Calculated properties

We ran RPBE on O2/F-terminated TiN(111), the F filling every site of the would-be next N layer (non-dissociative adsorption, θ = 1.08 nm⁻²) (remark: not checked against measurements; an idealized termination; a bond of the surface opens) and found that its Ead (negative values indicate attraction to the surface) is -1.14 eV.

We ran r²SCAN+rVV10 on adsorbed NH2 on a bare monoclinic WO3 (001) surface (non-dissociative adsorption, θ = 0.92 nm⁻²) (remark: not checked against measurements) and found that its Ead (negative values indicate attraction to the surface) is -1.34 eV.